Computed values

Task: estimate the r2SCAN result for Y₆Fe₃Ni in No. 187.
Answer: volume 25.5 Å³/atom

Task: estimate the r²SCAN+U result for Co4VO6(PO4) in C2.
Answer: net moment 0.00 μB/atom

Q: What does r²SCAN+rVV10 give for AgBiHg4S3 in P-43m?
A: The energy of formation is 0.11 eV/atom.

Task: estimate the r2SCAN result for Pt2Os3O7 in Pnma.
Answer: volume 11.6 Å³/atom

Q: What does r²SCAN+rVV10 give for rock salt LiBr in No. 225?
A: The net moment is 0.00 μB/atom.

Task: estimate the PBEsol result for the (001) facet of ScCoPdSn in No. 129.
Answer: surface energy 1.56 J/m2

Q: What does r2SCAN give for MnNbMo₆S₁₆ in No. 187?
A: The shear modulus is 26 GPa and the Young's modulus is 64 GPa.

Task: estimate the r2SCAN result for Ti₆CuGa in No. 156.
Answer: net moment 0.00 μB/atom